Simulation summary

| Formula | Symmetry | Case | Theory | Remark | Result |
|---|---|---|---|---|---|
| AlScN2 | P4/mmm | (001) biaxial strain, ε∥ = +3.6%, ε⊥ = 0 | DFT-r2SCAN | - | mean distance to the nearest neighbour 2.162 Å; shortest distance from Al to its first shell of neighbours 2.162 Å; longest distance from Al to its first shell of neighbours 2.234 Å |
| Ga3InBAs5 | R3m | - | DFT-HSE06 | - | volume 22.1 Å³ per atom |
| HgZnTeSe | Cm | - | DFT-PBEsol | without LO-TO splitting | highest zone-center phonon frequency 205 cm⁻¹ |
| Al2Ga2PSb3 | P3m1 | lattice parameters set to Ga2Al2PAs3 values | DFT-HSE06 | - | calculated band gap 0.42 eV |
| HgMgS2 | C2/m | - | DFT-PBEsol | - | mean electron effective mass 0.43 electron masses |
| Sn2HfGeO8 | Imm2 | - | DFT-PBEsol | - | formation energy -2.13 eV per atom |
| Sn3Ca2O8 | C2/m | +2% [010] uniaxial strain | DFT-r2SCAN | - | longest distance from Sn to its first shell of neighbours 2.186 Å; mean transverse strain -0.614 % |
| InTa3 | P4/mmm | uniaxial ε_[001] = +2.4%, ε⊥ = 0 | rMS-RPBEl | - | density of states within about 0.2 eV of the Fermi level 0.536 states/eV per atom; mean Fermi velocity 3.869 10⁵ m/s; energy relative to the unstrained cell 6.365 meV/atom; uniaxial stress, positive in tension 4.650 GPa |